[r²SCANh] Zn16AgGe8Si8As31 (space group P1): net spin moment = 0.00 μ_B/atom
[r²SCAN+rVV10] HfTa2O11P2F2 (space group Pc): net spin moment = 0.00 μ_B/atom
[HSE06] BaCaSc2O5 (space group P4/mmm): net spin moment = 0.00 μ_B/atom
[r2SCAN] Sr2CaBN3 (space group P4/mmm): net spin moment = 0.00 μ_B/atom